DFT results

An O_i⁰ center in Mo1 Si3 Ti4 in Cmmm (32-atom cell, chemical potentials of the pure elements) was studied in DFT (PBEsol), where its ΔEf equals -3.51 eV.
As1 C1 Zr3 (110) in Cmcm (film thickness 6.6 Å) was studied in DFT (PBEsol), where its surface energy σ equals 2.39 J m⁻².
Within WC, Ag1 La2 Sc1 (110) in P4mm (film thickness 20.1 Å) is found to have a calculated bandgap of 0.00 eV.
Within r2SCAN meta-GGA, the (101) surface of Rh5Zn in P4/mmm (13.1 Å film) is found to have an average DOS within approximately ±0.2 eV of the Fermi level of 1.362 states/eV per atom.
Within DFT (PBEsol), Ge5 Si6 Sn1 in P1 (remark: doubtful: the cell and its end members may not have kept one structure) is found to have a mixing energy relative to SiGe and SnSi in the P21 structure of 13.31 meV/atom.
Within PBEsol+DMFT, Mn1 Ni3 (0001) in P63/mmc (film thickness 8.1 Å) is found to have a largest long-lived d-shell local moment in the paramagnetic state of 3.789 μB and a maximum short-time (τ = 0) d-shell moment of 3.891 μB.
Al1 F6 Ir1 (10-10) in R-3 (film thickness 4.3 Å) was studied in HSE06 hybrid DFT, where its ionization energy equals 8.51 eV.
Al5 Mg1 Sc4 (110) in P4/mmm (film thickness 8.9 Å) was studied in HSE12s, where its work function equals 3.67 eV.
An O_i⁰ center in Si2 Ti3 in P4/mbm (30-atom simulation cell, Ti-rich chemical potentials) was studied in SevenNet-l3i5 (machine-learned potential), where its ΔEf equals -4.75 eV.
A Vac_Si⁰ center (next to 6 Ir and 3 Ti) in Ir1 Si1 Ti1 in P31m (27-atom cell, chemical potentials of the pure elements) was studied in BEEF-vdW (remark: doubtful: it includes the strain energy of another functional's geometry), where its ΔEf equals 2.16 eV.
The (110) surface of HgZnTe2 in I-42d (6.7 Å film) was studied in HSE06 hybrid DFT, where its calculated minimum direct band gap equals 1.943 eV.
As1 Au1 N2 V4 (11-20) in P-6m2 (film thickness 7.5 Å) was studied in optPBE-vdW (remark: doubtful: it includes the strain energy of another functional's geometry), where its surface energy σ equals 1.77 J m⁻².
Within DFT (PBEsol), Ag3 Al1 Ga2 S5 Se1 in P1 is found to have a conduction-band effective mass of 0.15 mₑ.
Ta1 Ti2 (10-11) in P6/mmm (film thickness 4.5 Å) was studied in HSEsol (remark: doubtful: a label or description may not fit the structure that was computed), where its work function equals 4.56 eV.
A neutral Li vacancy in LiCrS2 in C2/m (32-atom cell) was studied in DFT (PBEsol), where its mean outward relaxation of the nearest neighbours around the defect equals 0.001 Å and its maximum atomic displacement in the host lattice equals 0.093 Å.
A Vac_Mo⁰ center in ordered W0.625Mo0.375 in R32 (32 atoms per supercell) was studied in r²SCAN+SOC, where its average DOS within approximately ±0.4 eV of the Fermi level equals 0.506 states/eV per atom.
Hf6 N1 S1 in P-31c was studied in v2-sregTM, where its average DOS within approximately ±0.4 eV of the Fermi level equals 0.502 states/eV per atom.
A Ga_Cd center (site 1 of 3) in Cd3 Se2 Te4 Zn3 in P3m1 (1 out of 12) was studied in HSE06 hybrid DFT, where its calculated gap between the highest occupied and lowest unoccupied levels equals 0.000 eV.
Within PET-MAD-S 1.6 (machine-learned potential), Ag2 Al2 La1 (100) in P4/nmm (film thickness 13.2 Å) is found to have a surface energy σ of 1.22 J m⁻².
A Zn_Al center (site 2 of 2) in Al1 In2 P3 in Pm (1 out of 4) was studied in HSE06 hybrid DFT, where its energy of substitution equals 1.79 eV.
Within MGGAC, a film, in (10-10) orientation, of Cd2 Pr1 (approx. thickness 9 Å, In instead of the outermost Cd) is found to have a net magnetic moment μ of 1.00 Bohr magnetons per atom.
A Si_C⁰ center (site 2 of 4) in C4 Si1 Ta4 Ti3 in P3m1 (48-atom cell, chemical potentials of the pure elements) was studied in DFT (PBEsol), where its ΔEf equals 3.88 eV.
Within r²SCAN+rVV10, a Pb_Al center in Al2 C1 in P-3m1 (1 out of 18) is found to have an average DOS within approximately ±0.4 eV of the Fermi level of 0.131 states/eV per atom.
Within HSE06 hybrid DFT, an Ag_Au center (next to 6 Bi and 2 Cu) in Au2 Bi3 Cu4 Sn3 in P3m1 (1 out of 6) is found to have an average DOS within approximately ±0.4 eV of the Fermi level of 0.370 states/eV per atom.